Computed values

Compound	Space group	System	measured	Theory	Remark	Result
rhombohedral In2TeSe	R3m	2D sheet, 2-layer stack	-	DFT-LDA	doubtful	valence band maximum below the vacuum level 5.18 eV
trigonal Mo4S3Se5	P3m1	Nb incorporated on the Mo sublattice (Nb_{Mo}) (site 1 of 4), on 1 of 12 sublattice sites	-	GGA-PBEsol	doubtful	net spin magnetic moment per cell 0.015 Bohr magnetons; highest spin moment of any atom 0.004 Bohr magnetons
orthorhombic CoW2B2	Immm	-	-	r²SCAN	-	density of states N(E) averaged over approximately EF ± 0.4 eV 0.448 states/eV per atom
monoclinic TiHfGeSi3	C2	-	-	r²SCAN	-	density of states N(E) averaged over approximately EF ± 0.2 eV 0.325 states/eV per atom
trigonal Na2H	P-3m1	-	-	optB88-vdW	-	density of states N(E) averaged over approximately EF ± 0.4 eV 0.183 states/eV per atom
orthorhombic SnPbS2	Pmc21	(110) face, film thickness 14.8 Å	-	GGA-PBE	-	surface energy σ 0.20 J m⁻²
SnHf2S6	-	neutral vacancy on the S sublattice (V_{S}) (next to 1 Hf and 2 Sn) in a sheet, 27-atom supercell, elemental reference states	-	GGA-PBEsol	-	defect formation energy 1.64 eV
Nb2CN	P-3m1	neutral N interstitial, 36-atom cell, from the pure elements	-	PET-OMAD-S (machine-learned potential)	-	defect formation energy 3.67 eV
TaCu	R-3m	(11-20) surface, 8.3 Å film	-	RPBE	doubtful: it includes the strain energy of another functional's geometry	surface energy σ 1.73 J m⁻²
rock-salt AlAs	Fm-3m	-	AlAs (zincblende, F-43m): bulk modulus = 77 GPa	GGA-PBEsol	-	B0 89 GPa
monoclinic TiHfO4	P2/c	(001) face, film thickness 7.6 Å	-	GGA-PBE	-	CBM depth below vacuum 4.00 eV
trigonal TiSiC2	P3m1	neutral vacancy on the Ti sublattice (V_{Ti}) (site 1 of 3), supercell size: 36 atoms	-	r²SCAN	-	average nearest-neighbor outward relaxation at the defect site 0.130 angstrom; maximum host-atom displacement 0.293 angstrom